With HSE06-D3(BJ)//r2SCAN+rVV10, we obtain for diethylzinc adsorbed on a full inhibitor layer of aniline (bound by aniline + OH* → C6H6N* + H2O; 4.2 per nm²) on a-HfO₂ with a surface OH coverage of 6.7 per nm² (1.19 nm² cell) (remark: not checked against measurements; one patch of a glass that a learned potential made) a molecular adsorption energy (negative if bound) of -0.62 eV. With optB88-vdW//r2SCAN+rVV10, we obtain for (1,3-cyclohexadiene)(methylcyclopentadienyl)iridium adsorbed on amorphous SiO2 with 4.1 OH per nm² (1.45 nm² cell) (remark: not checked against measurements; one patch of a glass that a learned potential made; the slab has a lower form) a molecular adsorption energy (negative if bound) of -1.30 eV. With rev-vdW-DF2//r2SCAN+rVV10, we obtain for TaCl5 adsorbed on a full inhibitor layer of aniline (bound by aniline → C6H6N* + ½ H2; 2.7 per nm²), less one molecule per cell, on bare W(110) slab (1.48 nm² cell) (remark: not checked against measurements) a molecular adsorption energy (negative if bound) of -3.35 eV. With optB88-vdW//r2SCAN+rVV10, we obtain for MoCl5 adsorbed on a full inhibitor layer of diethyl sulfide (bound by Et2S → C2H5S* + C2H5*; 2.2 per nm²) on bare TiN(100) surface (1.78 nm² cell) (remark: not checked against measurements) a molecular adsorption energy (negative if bound) of -3.25 eV. Calculations on H2 adsorbed on amorphous WO3 with 4.1 OH per nm² (a model of tungsten's native oxide), carrying the product of O-H* + Ru(EtCp)(dmpd) → O-Ru(EtCp)* + Hdmpd (1.46 nm² cell) with r2SCAN+rVV10 (remark: not checked against measurements; one patch of a glass that a learned potential made; the precursor's own reaction is doubtful) yield a molecular adsorption energy (negative if bound) of -0.47 eV. With optB88-vdW//r2SCAN+rVV10, we obtain for tetrakis(tert-butoxo)hafnium adsorbed on bare NiAl(110) surface (0.92 nm² cell) (remark: not checked against measurements; crowded by its periodic images) a molecular adsorption energy (negative if bound) of -2.10 eV. Calculations on bis(cyclopentadienyl)ruthenium adsorbed on H-terminated Si₀.₅Ge₀.₅(100)-(2×1) (one H per dimer atom) (1.22 nm² cell) with rev-vdW-DF2//r2SCAN+rVV10 (remark: not checked against measurements; one random arrangement of the alloy) yield a molecular adsorption energy (negative if bound) of -0.52 eV. Calculations on bis(ethylcyclopentadienyl)ruthenium adsorbed on a full inhibitor layer of octylphosphonic acid (bound by OctPO3H2 → PC8H18O3* + ½ H2; 5.4 per nm²) on bare Cu(111) slab (1.48 nm² cell) with optB88-vdW//r2SCAN+rVV10 (remark: not checked against measurements) yield a molecular adsorption energy (negative if bound) of -0.64 eV. Calculations on H2 adsorbed on Si(100)-(2×1), with one H on each dimer atom, carrying the product of Mo(cht)(CO)3 → Mo(cht)(CO)2* + CO (1.18 nm² cell) with HSE06-D3(BJ)//r2SCAN+rVV10 (remark: not checked against measurements) yield a molecular adsorption energy (negative if bound) of -0.07 eV. Calculations on H2O adsorbed on a full inhibitor layer of diethyl sulfide (bound by Et2S → C2H5S* + C2H5*; 2.5 per nm²) on bare Ru(0001) slab (1.57 nm² cell) with rev-vdW-DF2//r2SCAN+rVV10 (remark: r2SCAN+rVV10 missed its lab check on layers' densities and losses; the reference surface relaxed to a lower form) yield a molecular adsorption energy (negative if bound) of -0.35 eV. With optB88-vdW//r2SCAN+rVV10, we obtain for Mo(CO)6 adsorbed on a full inhibitor layer of N,N-dimethylaniline (bound by PhNMe2 → C8H10N* + ½ H2; 2.0 per nm²), less one molecule per cell, on bare Mo(110) slab (1.54 nm² cell) (remark: not checked against measurements; the adsorbed molecule has taken so much charge that it has all but reacted) a molecular adsorption energy (negative if bound) of -4.80 eV. With r2SCAN+rVV10, we obtain for HfCl4 adsorbed on a full inhibitor layer of aniline (bound by aniline → C6H6N* + H*; 1.7 per nm²), less one molecule per cell, on bare RuO₂(110) surface (1.18 nm² cell) (remark: not checked against measurements; r2SCAN+rVV10's magnetism here may be an artefact) a molecular adsorption energy (negative if bound) of -3.40 eV. With optB88-vdW//r2SCAN+rVV10, we obtain for H2 adsorbed on amorphous Al2O3 with 7.2 OH per nm², carrying the product of O-H* + RuCp2 → O-Ru(C5H5)* + CpH (1.11 nm² cell) (remark: not checked against measurements; a bond of the adsorbed molecule is much longer than in the gas; one patch of a glass that a learned potential made; the slab has a lower form) a molecular adsorption energy (negative if bound) of -0.12 eV. Calculations on MoCl5 adsorbed on a full inhibitor layer of aniline (bound by aniline + OH* → C6H6N* + H2O; 4.9 per nm²), less one molecule per cell, on ZnO(0001) (wurtzite, hydroxylated, bridging OH 5.6/nm²) (1.44 nm² cell) with HSE06-D3(BJ)//r2SCAN+rVV10 (remark: not checked against measurements; its electronic state is in doubt; the adsorbed precursor is ionized, so this holds only at about one per cell; the polar slab has an unscreened field) yield a molecular adsorption energy (negative if bound) of -1.02 eV. Calculations on bis(1-dimethylamino-2-propoxo)copper adsorbed on amorphous Si3N4 with 4.3 NH2 and 4.3 NH per nm² (2.33 nm² cell) with optB88-vdW//r2SCAN+rVV10 (remark: not checked against measurements; one patch of a glass that a learned potential made; the slab has a lower form) yield a molecular adsorption energy (negative if bound) of -1.48 eV. With r2SCAN+rVV10, we obtain for dicarbonyl(cyclopentadienyl)cobalt adsorbed on a full inhibitor layer of acetylacetone (enol) (bound by Hacac → C5H7O2* + ½ H2; 2.7 per nm²), less one molecule per cell, on bare Co(0001) slab (1.47 nm² cell) (remark: not checked against measurements) a molecular adsorption energy (negative if bound) of -2.28 eV.